Simulation summary

[optB86b-vdW on r2SCAN geometries] orthorhombic dinickel silicide (Ni2Si) in Pnma, interstitial Li (Li(i)) (remark: not checked against measurements): solution energy of Li relative to bulk Li = 2.56 eV
[LAK on r2SCAN geometries] non-crystalline In-Zn oxide of metal composition In:Zn = 1:2, H atom (neighbours Zn at 1.64 Å (which has 3 O), In at 2.18 Å (5 O); nearest O at 2.56 and 2.60 Å) at interstitial H (charge -1; as H on metal; nearest metals Zn at 1.6 Å, In at 2.2 Å, Zn at 2.4 Å, Zn at 3.1 Å and In at 3.3 Å) (remark: such values missed their lab check, which had only other elements; a learned potential made the glass; usually not the lowest form at this charge): ²H quadrupolar coupling constant (C_Q) = 0.043 MHz, EFG asymmetry parameter η = 0.44
[r2SCAN with semicore states] non-crystalline Ga-Zn oxide of metal composition Ga:Zn = 1:5, O atom (bonded to 4 Zn at 1.97 to 2.14 Å), quenched, defect-free, sample ID 5 (remark: such values missed their lab check; a learned potential made the glass): ¹⁷O quadrupole coupling constant (C_Q) = -1.73 MHz
[PBEsol on r2SCAN+rVV10 geometries] shorted wurtzite-Al0.67Sc0.33N (0001) capacitor with Pt(111) as the lower and Au(111) as the upper electrode, 8 cation planes thick, ordered alloy with zigzag chains of the rarer cation, fcc Pt and fcc Au strained to fit the film, abrupt single-domain model (remark: not checked against measurements): polarisation-induced change in mean electron barrier Δφ_n (both interfaces, up state minus down state) = -0.54 eV, energy of the up-polarized state relative to the down-polarized state = -0.21 J m⁻²
[LAK with a full core hole on r2SCAN geometries] a-InGaZnO (In:Ga:Zn = 1:1:4), mean spectrum of 48 random O atoms, defect-free, 1 eV broadening, energy axis calibrated against the measured ZnO peak (remark: such values missed their lab check; a learned potential made the glass): oxygen K-edge photoabsorption onset (defined by σ reaching 0.25 Mb) = 531.97 eV, center of gravity of the O K-edge absorption from 528 to 548 eV = 538.53 eV, O K-edge XAS peak position (only peak) = 534.7 eV
[HSE06-D3//r2SCAN+rVV10] EtSH adsorbed on zinc-blende ZnS(110), with one H2S for each top Zn, a third of them split into SH and H, coverage 0.82 per nm², reacted: its S on 1 Zn, H2S came loose from the slab, and in the surface 1 S-Zn bond opened (remark: not checked against measurements; other products may be lower): adsorption energy of the reacted state relative to the gas-phase molecule (negative if exothermic) = -0.58 eV
[HSE06 on r2SCAN geometries] glassy Ga2O3, O atom (bonded to 3 Ga; 3.19 Å from the defect) at an O vacancy with one H 2.3 Å away (charge -1; as H on metal; the missing O was bonded to 3 Ga; the metals nearest to the vacant site are Ga at 1.0 Å, Ga at 1.7 Å, Ga at 3.0 Å, Ga at 3.5 Å and Ga at 3.6 Å) (remark: such values missed their lab check; a learned potential made the glass; metals trap two of the electrons; includes a lasting rearrangement of the glass): ¹⁷O quadrupole coupling constant (C_Q) = 6.22 MHz
[RPBE on rescaled PBEsol geometries] cubic titanium nitride (TiN) in Fm-3m, (112) face, unreconstructed Ti-ended (111) vicinal, 2nd-lowest-energy edge termination (PBEsol, midway μ), minimum coordination 3 on Ti, off-stoichiometry of +0.33 N per step period relative to bulk and terraces (remark: not checked against measurements): surface energy (chemical potentials midway between the pure elements' limits) = 2.65 J m⁻²
[r2SCAN+rVV10] β-Si3N4(0001) surface with 6.0 NH2/nm² and 6.0 NH/nm², reaction N-AlEt2* + NH3 + NH3 → N-AlEt(NH2)* + C2H6 + NH3 (co-reactant's ligand exchange; following N-H* + AlEt3 → N-AlEt2* + C2H6; the grafted Al is bonded to one N and two NH2 of the surface), periodic cell with a 1.50 nm² cross section (remark: not checked against measurements): ΔE_rxn (separated reactants → separated products) = -0.58 eV, ΔE from infinitely separated reactants to infinitely separated products for the best of the sites tested = -1.26 eV, net energy change for adsorption plus surface reaction, starting from separated reactants and excluding product desorption = -1.16 eV, combined desorption energy of both gaseous products = 0.58 eV
[r2SCAN] non-crystalline Ga-Zn oxide of metal composition Ga:Zn = 5:1, O atom (bonded to 3 Ga; 3.72 Å from the defect) at an O vacancy holding one H (charge +1; as H on metal; the missing O was bonded to 3 Ga and 1 Zn; nearest metals Ga at 1.7 Å, Ga at 2.1 Å, Ga at 2.3 Å, Zn at 2.8 Å and Ga at 3.5 Å) (remark: such values missed their lab check; a learned potential made the glass; the sign means little, as η is near 1): ¹⁷O quadrupole coupling constant (C_Q) = -4.54 MHz, EFG asymmetry parameter η = 1
[rev-vdW-DF2] NH2/H-terminated AlN(10-10) (one NH2 on each surface Al, one H on each surface N), band of the N-H stretch of hydrogen-bonded NH bonded to three Al (one mode per cell) at the reacting site after the step N-H* + N-Hf(NH2)3* → (N)2Hf(NH2)2* + NH3 (earlier: HfCl4 binds at N-H and loses Cl as HCl, then NH3 replaces the grafted group's Cl with NH2, releasing HCl (three times)), lateral cell size 0.9 nm² (remark: the product may have lower forms): d_avg of the bonds involved in the stretching mode = 1.047 Å
[r2SCAN] hexagonal molybdenum monocarbide (MoC) in P-6m2, Os diffusing interstitially (remark: not checked against measurements): in-plane migration barrier, (001) plane = 1.50 eV, E_m (3D), upper bound = 3.40 eV, solution energy at the highest saddle point, relative to bulk Os = 11.20 eV, energy of the true interstitial relative to the lowest-energy configuration, in which it occupies a host site = 0.12 eV, interstitial migration energy E_m along a path that never takes a substitutional site = 1.91 eV
[ωB97X-D3(BJ)] the product complex of the gas-phase ligand exchange Cu(iPr-amd) + SiCl4 → CuCl + SiCl3N(C(CH3)(NCH(CH3)2))(CH(CH3)2), singlet; iPr-amd: N,N'-diisopropylacetamidinate: copper–nitrogen distance for the bond that the reaction cleaves = 1.93 Å, bond order (Mayer) of the Cu–N bond broken on going from reactants to products = 0.54, silicon–chlorine distance for the bond that the reaction cleaves = 4.75 Å, bond order (Mayer) of the Si–Cl bond broken on going from reactants to products = 0.00, Cu-Cl internuclear distance for the bond formed in going from reactants to products = 2.10 Å, bond order (Mayer) of the Cu–Cl bond formed on going from reactants to products = 0.92
[rev-vdW-DF2] bare (100) surface of MgO, ordered monolayer of the phosphonic acid C10H6F17O3P (R-PO(OH)2 → RPO3H* + H*, R = 1H,1H,2H,2H-perfluorodecyl, H* on a surface anion), molecules packed at 3.79 per nm², 2 to a cell (remark: protons moved, so the layer isn't quite the equation's product; the molecules pull a cation off the surface, and may etch it): gauche defect count of the molecular tails = 0 per cell, average number of molecule–surface bonds = 3.5 per molecule, mean bonding distance between oxygen in the molecule and magnesium in the surface = 2.10 Å
[ωB97M-V/SMD//B3LYP-D4] the aqueous cleavage of the Si-N bond of SiF3-NHBH2 (a cluster model of SiBN) by HF, 3 further explicit waters, etchant at 1 mol/L, associative path (remark: this method missed its lab check): electronic complexation energy (reactant complex minus separated reactants) = -23.0 kJ/mol, electronic energy change from the isolated reactants to the first TS (silicon–fluorine bond formation and 2 hydrogen transfers) = -18.1 kJ/mol, electronic energy of adduct IM1 with respect to the separated reactants = -58.8 kJ/mol, ΔE_elec of transition state TS2 (2-fold H transfer) vs. separated reactants = -9.1 kJ/mol, ΔE_elec of INT2 (adduct) vs. separated reactants = -37.8 kJ/mol, electronic energy of TS3 (Si-N bond cleavage) relative to the separated reactants = -34.1 kJ/mol
[ωB97M-V/C-PCM//B3LYP-D4] water-induced Al–N bond scission in aqueous AlCl2(H2O)-NHAl(OH)2(H2O) (a molecular model of AlN), hydrolysis pathway, in pure water, 3 extra water molecules treated explicitly (remark: this method missed its lab check; includes the metal's uptake of water; the metal may hold too few waters; forms with a further bridge, which can be much lower, were left out): relative Gibbs energy of the pre-reactive complex (25 °C, separated reactants as zero) = -36.8 kJ/mol, Gibbs energy of the transition state relative to the separated reactants (Al-N breaking and H transfer, 25 °C) = 30.4 kJ/mol, ΔG of the product complex vs. separated reactants (25 °C) = -73.2 kJ/mol